Simulation summary

crystal; symmetry; case; theory; remark; defect formation energy [eV]
MgHgZn₂Te₄; P3m1; neutral V_Te (next to 3 Hg and 1 Zn), 32-atom cell, μi = μi(pure element); HSE06; doubtful: it includes the strain energy of another functional's geometry; 2.13
Ba₄Ga; I4/m; neutral Hᵢ, 25-atom supercell, Ga-rich conditions; MACE-MPA-0 (machine-learned potential); -; -0.68